Simulation summary

We ran BEEF-vdW on the (1 1 0) surface of RuPdGa2 (No. 225) (d_slab = 10.7 Å) (remark: doubtful: it includes the strain energy of another functional's geometry) and found that its surface energy is 1.03 J/m2.
When the (1 1 0) surface of Ag2In3Bi (No. 42) (d_slab = 9.9 Å) is calculated with SevenNet-l3i5 (machine-learned potential), the surface energy is 0.39 J/m2.
When the (1 0 0) surface of NiS2 (No. 58) (d_slab = 18.1 Å) is calculated with r²SCAN+rVV10, the surface energy is 0.86 J/m2.
When the (100) surface of BeZn2Te3 (Imm2) (4.2 Å film) is calculated with HSE06 hybrid DFT, the surface energy is 0.23 J/m2.
We ran rSCAN on the (0 1 0) surface of ordered Sn0.25Ge0.75Se0.75Te0.25 (No. 8) (d_slab = 10.1 Å) (remark: doubtful: it includes the strain energy of another functional's geometry) and found that its surface energy is 0.29 J/m2.
When the (010) surface of Mg2Pd3Zn4 (C2/m) (3.9 Å film) is calculated with optB88-vdW (remark: doubtful: it includes the strain energy of another functional's geometry), the surface energy is 1.32 J/m2.
When the (1 1 0) surface of ordered AlP0.5Sb0.5 (No. 122) (d_slab = 8.2 Å) is calculated with DFT (PBEsol), the surface energy is 0.76 J/m2.
When the (0 0 1) surface of FrVTe2 (No. 15) (d_slab = 11.3 Å) is calculated with HSE06 hybrid DFT (remark: doubtful: it includes the strain energy of another functional's geometry), the surface energy is 0.32 J/m2.
We ran rev-vdW-DF2 on the (10-10) surface of MgRh2 (No. 194) (d_slab = 13.2 Å) (remark: doubtful: it includes the strain energy of another functional's geometry) and found that its surface energy is 1.82 J/m2.
We ran r2SCAN meta-GGA on the (1 0 0) surface of CuClI (No. 2) (d_slab = 12.0 Å) (remark: doubtful: it includes the strain energy of another functional's geometry) and found that its surface energy is 0.28 J/m2.
We ran HSE06 hybrid DFT on the (110) surface of Ti3AlO (Cmcm) (11.6 Å film) (remark: doubtful: it includes the strain energy of another functional's geometry) and found that its surface energy is 2.20 J/m2.
We ran DFT-LDA on the (11-20) surface of CaNiSi2 (No. 194) (d_slab = 5.8 Å) (remark: doubtful: it includes the strain energy of another functional's geometry) and found that its surface energy is 1.38 J/m2.
When the (11-20) surface of MgCdSeTe (R3m) (6.6 Å film) is calculated with r2SCAN meta-GGA, the surface energy is 0.38 J/m2.
When the (11-20) surface of TlCdInBr6 (No. 149) (d_slab = 3.5 Å) is calculated with PET-OMAD-S (machine-learned potential), the surface energy is 0.10 J/m2.
When the (100) surface of Ta8Nb5 (P-1) (5.2 Å film) is calculated with r2SCAN meta-GGA, the surface energy is 2.66 J/m2.
We ran HSEsol on the (1 0 0) surface of Ru3PtNi2 (No. 51) (d_slab = 7.4 Å) (remark: doubtful: it includes the strain energy of another functional's geometry) and found that its surface energy is 2.90 J/m2.